Simulation summary

compound	system	theory	remark	result
α-cristobalite SiO<sub>2</sub>(101) with a surface NH<sub>2</sub> density of 4.9 nm⁻²	etch step (*O)2Si(OH)2 + H2O(g) → (*O)Si(OH)3 + *OH (H2O breaking the Si-O back bond; once the site has reacted with 1 H2O), in-plane cell area of 1.63 nm²	transition-state theory on rev-vdW-DF2//r2SCAN+rVV10	r2SCAN+rVV10 missed its lab check on barriers; the surface is metastable, as it has a lower form	log10 of the reaction rate per free site in s⁻¹ from the gas phase at 1 Torr and 25 °C -14.3; log10 of the reaction rate per free site in s⁻¹ from the gas phase at 1 Torr and 250 °C -7.6; log10 of the reaction rate per free site in s⁻¹ from the gas phase at 1 Torr and 600 °C -3.9; log10 of the forward rate constant (s⁻¹) at 25 °C, starting from the adsorbed reactant -10.5; log10 of the forward rate constant (s⁻¹) at 250 °C, starting from the adsorbed reactant -0.8; log10 of the forward rate constant (s⁻¹) at 600 °C, starting from the adsorbed reactant 4.3
amorphous Si3N4 with 4.3 NH2 and 4.3 NH per nm²	etch step (*N)3Si(NH2) + HF(g) → (*N)3SiF + NH3(g) (HF replacing NH2, with a neighbouring group of the surface as the proton's relay), at the Si that starts bonded to N at 1.73, N at 1.73, N at 1.79 and N at 1.79 Å, whose 1.73 Å bond breaks, 1.16 nm² cell	transition-state theory on RPBE//r2SCAN+rVV10	r2SCAN+rVV10 missed its lab check on barriers; a higher saddle may lie on the way; its edge-sharing tetrahedra may be unusually reactive; one patch of a glass that a learned potential made; one site of one small amorphous model; the surface is metastable, as it has a lower form	log10 of the reaction rate per free site in s⁻¹ from the gas phase at 1 Torr and 250 °C -6.0; log10 of the reaction rate per free site in s⁻¹ from the gas phase at 1 Torr and 600 °C -3.0; log10 of the forward rate constant (s⁻¹) at 25 °C, starting from the adsorbed reactant -11.9; log10 of the forward rate constant (s⁻¹) at 250 °C, starting from the adsorbed reactant -1.8; log10 of the forward rate constant (s⁻¹) at 600 °C, starting from the adsorbed reactant 3.5
H/Si(001)-(2×1), H-covered everywhere but the reaction site	reaction GeH3SiH3(g) → GeH2SiH3* + H* (dissociative adsorption) at neighbouring atoms of two dimers in one row (bare Si and bare Si), surface supercell of 2.36 nm²	transition-state theory on r2SCAN+rVV10	this method missed its lab check on barriers	log10 of the reaction rate per free site in s⁻¹ from the gas at 1 Torr and 400 °C 3.7; log10 of the reaction rate per free site in s⁻¹ from the gas at 1 Torr and 600 °C 3.2; log10 of the reaction rate per free site in s⁻¹ from the gas at 1 Torr and 800 °C 2.9; log10 of the reaction rate per free site in s⁻¹ from the gas at 1 Torr and 1000 °C 2.8; base-10 logarithm of the rate constant (s⁻¹) at 400 °C, with the adsorbed state as the initial state 12.1; base-10 logarithm of the rate constant (s⁻¹) at 600 °C, with the adsorbed state as the initial state 12.1
clean Ge(001)-(2×1) surface	reaction GeH3SiH3(g) → GeH2SiH3* + H* (dissociative adsorption) at the two atoms of one dimer (bare Ge and bare Ge), surface supercell of 2.56 nm²	transition-state theory on RPBE//r2SCAN+rVV10	r2SCAN+rVV10 missed its lab check on barriers	log10 of the reaction rate per free site in s⁻¹ from the gas at 1 Torr and 300 °C -5.1; log10 of the reaction rate per free site in s⁻¹ from the gas at 1 Torr and 400 °C -4.1; log10 of the reaction rate per free site in s⁻¹ from the gas at 1 Torr and 500 °C -3.4